Calculated properties

We ran PBEsol on InNi6As (P4/mmm) (+2.4% biaxial strain in the (100) plane) and found that its mean atomic volume is 12.0 Å³ per atom.

When PdCoSi (P-62m) (spins ferromagnetic) is calculated with PBEsol, the formation energy per atom is -0.56 eV/atom.

When Sb2Se2Te (R3m) (+2% biaxial strain in the (0001) plane, other dimensions held) is calculated with PBE+D3(BJ), the strain energy is 7.409 meV atom⁻¹ and the average in-plane normal stress (+ tensile, − compressive) is 2.085 GPa.

We ran PBE on nickel dioxide (Fd-3m) and found that its formation energy per atom is -0.67 eV/atom.

When ScRuGe (P-62m) (-3.6% biaxial strain in the (0001) plane, other dimensions held) is calculated with PBE, the DOS near EF (about ±0.2 eV) is 0.334 states/eV per atom.

When Mo6NbTa (P4/mmm) (on the lattice of TaNbCo6) is calculated with PBEsol, the average distance from each atom to its closest neighbor is 2.526 Å and the avg. NN distance at the Mo site (12 neighbors) is 2.535 Å.

We ran LDA on FeCo3Si4 (R3) and found that its DOS near EF (about ±0.2 eV) is 0.759 states/eV per atom and its maximum atom-resolved spin moment is 0.000 Bohr magnetons.

We ran PBEsol on MnMgTe2 (Cm) (+2.25% uniaxial strain along [001]) and found that its lattice constant a is 7.607 Å, its unit-cell parameter b is 4.460 Å, its cell parameter along the c axis is 7.451 Å, its theoretical density is 4.394 g/cm3, its average distance from each atom to its closest neighbor is 2.705 Å and its shortest Te–neighbor distance in the first coordination shell is 2.680 Å.

We ran GFN1-xTB (tight binding) on InAlP2 (Cm) and found that its mean atomic volume is 23.7 Å³ per atom.

We ran r²SCAN+rVV10 on WMo3Se8 (Pmm2) (+1.5% biaxial strain in the (010) plane, other dimensions held) and found that its direction-averaged hole mass mh (harmonic mean) is 0.789 m0.

When Mg4CuSe5 (I4/mmm) is calculated with SevenNet-0 (machine-learned potential), the second-order elastic constant C44 is 27.05 GPa, the VRH Poisson's ratio is 0.297, the polycrystalline P-wave velocity is 4.669 km/s, the aggregate shear-wave velocity VS is 2.507 km/s and the θD^el is 305.2 K.

We ran PBEsol on LaLuAl2O6 (I-42m) (+1% biaxial strain in the (001) plane) and found that its lattice constant a is 5.282 Å, its cell parameter along the c axis is 7.451 Å, its theoretical density is 7.409 g/cm3, its average distance from each atom to its closest neighbor is 1.985 Å, its shortest Lu–neighbor distance in the first coordination shell is 2.257 Å and its maximum first-shell Lu–neighbour separation r_max is 2.257 Å.

We ran r2SCAN on PtHf3 (P6_3/mmc) (at 10 GPa) and found that its DOS near EF (about ±0.2 eV) is 0.865 states/eV per atom.

When Mo4S2Se3Te3 (P3m1) is calculated with MACE-MPA-0 (machine-learned potential) (remark: doubtful: it includes the strain energy of another functional's geometry), the formation energy per atom is -0.50 eV/atom.

When Zr2WMoN4 (Cm) (+1% biaxial strain in the (001) plane) is calculated with r2SCAN, the lattice constant a is 12.84 Å, the unit-cell parameter b is 3.021 Å, the cell parameter along the c axis is 5.098 Å, the theoretical density is 9.518 g/cm3, the average distance from each atom to its closest neighbor is 2.212 Å and the shortest Zr–neighbor distance in the first coordination shell is 2.244 Å.

We ran RPBE on zinc blende aluminum arsenide (+1.5% uniaxial strain along [111], other dimensions held) and found that its direction-averaged hole mass mh (harmonic mean) is 0.236 m0.

We ran revPBE on GaIn (Aem2) and found that its mean atomic volume is 26.4 Å³ per atom.

When In6PAs5 (P3m1) (+2.4% biaxial strain in the (0001) plane) is calculated with r²SCAN+D3(BJ)-ATM (remark: doubtful: the gap is so narrow that the bands may be crossed or inverted), the calculated smallest valence-to-conduction band gap at the same k-point is 0.148 eV.

We ran PBE on La2YLuO6 (P3m1) (P3m1 order with 10% unlike pairs) and found that its theoretical density is 7.092 g/cm3, its average distance from each atom to its closest neighbor is 2.322 Å, its lattice constant a is 3.788 Å and its cell parameter along the c axis is 24.02 Å.

We ran PBE on WMoGe2Si2 (Amm2) (+1% biaxial strain in the (001) plane) (remark: doubtful) and found that its DOS near EF (about ±0.2 eV) is 0.147 states/eV per atom.

When TaPb2FeO6 (Fm-3m) (on the lattice of ScPb2TaO6) is calculated with PBE, the magnetic moment per atom is 0.50 μ_B/atom.

We ran PBE on a 2D sheet of Bi2BrICl4 (+1% biaxial strain in its plane) (remark: doubtful) and found that its EA is 4.25 eV.

We ran PBEsol on SnPdAuBi (P3m1) and found that its mean atomic volume is 22.4 Å³ per atom.

We ran r²SCAN+rVV10 on W (Im-3m) and found that its DOS near EF (about ±0.2 eV) is 0.390 states/eV per atom, its ⟨vF⟩ is 8.544 10⁵ m/s, its shear modulus (VRH average) is 163.7 GPa, its Young's modulus E in the Hill approximation is 420.9 GPa, its second-order elastic constant C11 is 562.1 GPa and its second-order elastic constant C12 is 209.4 GPa. Experimentally, it has a shear modulus of 150 GPa (approximate), a Young's modulus of 410 GPa (bcc), a C11 of 501 GPa (bcc, single crystal, 298 K) and a C12 of 204 GPa (single crystal, 300 K).